Task: estimate the GGA-PBEsol result for MgHfN2 (magnesium hafnium nitride) [R-3m, rhombohedral].
Answer: V/N 11.0 Å³ per atom

Task: estimate the BEEF-vdW result for Cu2SiTe3 [Cm, monoclinic].
Answer: V/N 27.4 Å³ per atom

Q: What does PET-OMAD-S+D3(BJ) (machine-learned potential) give for SbTeS [P-1]?
A: The V/N is 25.2 Å³ per atom.

Q: What does r²SCAN give for Nb2ZrCr intermetallic [Cmmm, orthorhombic]?
A: The V/N is 17.6 Å³ per atom.

Task: estimate the r²SCAN result for WMo4Si3 (tungsten molybdenum silicide) [I4/mcm, tetragonal].
Answer: V/N 14.3 Å³ per atom

Task: estimate the r²SCAN result for Tl2ZnF4 (thallium zinc fluoride) [I4/mmm, tetragonal].
Answer: V/N 16.8 Å³ per atom

Task: estimate the GGA-PBEsol result for Ti3VCo4 intermetallic [P4/mmm, tetragonal].
Answer: V/N 12.5 Å³ per atom

Q: What does SevenNet-l3i5 (machine-learned potential) give for Ni2Fe2CoPd2 intermetallic [Pm, monoclinic]?
A: The V/N is 12.4 Å³ per atom.